{"compound": "H-terminated Si(110) (one H per top-layer Si atom)", "system": "surface Si atom (bonded to 3 Si, and to O and Ru of the adsorbate; 2.0 Å below the adsorbate-free surface's top heavy atom) beside reacted RuO4 (split into HO3Ru (with H from the slab, on Si) and O (on Si)), adsorbate coverage of 0.80 per nm²", "method": "r²SCAN+rVV10", "remark": "other products may be lower", "minimum bond distance r_min(Si–Si) [Å]": 2.32, "longest Si-Si bond distance [Å]": 2.55, "substrate–adsorbate bond distance d(Si–O) [Å]": 1.62, "substrate–adsorbate bond distance d(Si–Ru) [Å]": 2.41}